Computed values

At the DFT (PBEsol) level, Ca2AgAu5Ga4 in Immm shows a DOS near EF (about ±0.4 eV) of 0.345 states/eV per atom, a G_VRH of 33.52 GPa, a Young's modulus (Voigt–Reuss–Hill average) of 90.00 GPa, a highest Gamma-point phonon wavenumber of the calculated cell of 233.2 1/cm, a mixing energy relative to CaAg3Ga2 and CaAu3Ga2 in the Cmmm structure of -10.56 meV/atom and a Poisson's ratio (Voigt–Reuss–Hill average) of 0.343. At the DFT (PBEsol) level, SrCu2Ag3 in R3m shows a DOS near EF (about ±0.4 eV) of 0.429 states/eV per atom and a highest Gamma-point phonon wavenumber of the calculated cell of 244.6 1/cm. According to DFT (PBEsol), SrNbO3 in Imma has a DOS near EF (about ±0.4 eV) of 0.255 states/eV per atom. At the DFT (PBEsol) level, Li3CrMo2O6 in C2/m (remark: not the ground state) shows a DOS near EF (about ±0.4 eV) of 0.213 states/eV per atom, a degree of spin polarisation around EF of -18.20 % and a largest single-site spin moment (m_max) of 1.733 μB. According to r2SCAN meta-GGA, SiTe2 in Fd-3m (remark: doubtful) has a DOS near EF (about ±0.4 eV) of 0.513 states/eV per atom. At the rVV10 level, Hf3NbS8 in P-3m1 shows a DOS near EF (about ±0.4 eV) of 0.347 states/eV per atom, a G_VRH of 26.75 GPa, a Young's modulus (Voigt–Reuss–Hill average) of 65.83 GPa, a C11 of 136.9 GPa, a C12 of 25.18 GPa and a C13 of 11.63 GPa. At the vdW-DF3-opt1 level, Ir4Pt2NiRhAl4 in I4mm shows a DOS near EF (about ±0.4 eV) of 0.866 states/eV per atom. According to HSE06 hybrid DFT, MoAl5 in P6322 has a DOS near EF (about ±0.4 eV) of 0.145 states/eV per atom. At the AM05 level, WSe2 in P42/mnm shows a DOS near EF (about ±0.4 eV) of 0.633 states/eV per atom. At the DFT-LDA level, GeSi9C2 in Pmm2 (+2.4% uniaxial strain along [100], other dimensions held) shows a DOS near EF (about ±0.4 eV) of 0.064 states/eV per atom. At the DFT-LDA level, VPd3 in Pm-3m shows a DOS near EF (about ±0.4 eV) of 1.061 states/eV per atom, a degree of spin polarisation around EF of 72.04 % and a largest single-site spin moment (m_max) of 1.208 μB. According to DFT (PBEsol), B7P2N3Sb2 in R3m has a DOS near EF (about ±0.4 eV) of 0.169 states/eV per atom. At the r²SCAN+D3(BJ)-ATM level, C14 Be2Mo in P63/mmc shows a DOS near EF (about ±0.4 eV) of 0.273 states/eV per atom. According to rev-vdW-DF2, Cd2TaAlB8 in P6/mmm (on the lattice of Mg2TaAlB8) has a DOS near EF (about ±0.4 eV) of 0.161 states/eV per atom. According to r2SCAN meta-GGA, Zr2MnRh in P4/mmm has a DOS near EF (about ±0.4 eV) of 0.385 states/eV per atom. At the TASK level, Sr4Ag3AuBi4 in Cm shows a DOS near EF (about ±0.4 eV) of 0.031 states/eV per atom. At the rSCAN level, TaNb2C3 in P-62c shows a DOS near EF (about ±0.4 eV) of 0.555 states/eV per atom. According to DFT-LDA, Hf2TiPt9 in P-3m1 (-2.25% biaxial strain in the (0001) plane) has a DOS near EF (about ±0.4 eV) of 0.463 states/eV per atom. At the DFT (PBEsol) level, Ti2Zr2N in P4/mmm shows a DOS near EF (about ±0.4 eV) of 0.943 states/eV per atom and a highest Gamma-point phonon wavenumber of the calculated cell of 532.5 1/cm. At the HSE06 hybrid DFT level, Ba3Sc2ZrS7O2 in C2/m shows a DOS near EF (about ±0.4 eV) of 0.282 states/eV per atom. According to HSE12s, AgAuSn8 in C222 has a DOS near EF (about ±0.4 eV) of 0.394 states/eV per atom. At the optB88-vdW level, Mg2CaBN3 in P63/mmc (-0.5% biaxial strain in the (0001) plane) shows a DOS near EF (about ±0.4 eV) of 0.206 states/eV per atom, an E_strained − E_unstrained of 0.394 meV/atom and a half-trace of the in-plane stress tensor (compression negative) of -0.899 GPa. According to DFT (PBEsol), Ti2TaNbCu8 in C2/m (+2% biaxial strain in (010), no Poisson relaxation) has a DOS near EF (about ±0.4 eV) of 0.456 states/eV per atom, an E_strained − E_unstrained of 13.13 meV/atom and a half-trace of the in-plane stress tensor (compression negative) of 7.711 GPa. At the optB86b-vdW+SOC level, AlB2-type MnB2 shows a DOS near EF (about ±0.4 eV) of 0.277 states/eV per atom, a largest single-site spin moment (m_max) of 2.348 μB and a largest single-atom μ_orb (magnitude) of 0.009 μB. Experiment gives it an ordered moment of 2.6 μB (for Mn, 77 K).